* hydroxylated wurtzite ZnO(0001), with 5.6 bridging OH per nm², surface Zn atom (bonded to 3 O, and to N of the adsorbate; 1.2 Å below the adsorbate-free surface's top heavy atom) beside intact adsorbed NH3, coverage 0.92 per nm²: r²SCAN on r²SCAN+rVV10 geometries (remark: the slab has an unscreened polarization field; a bond of the surface opens) Bader charge on Zn in the ground state 1.25 e, atoms-in-molecules (AIM) charge on Zn with the core vacancy present and its charge counted 1.84 e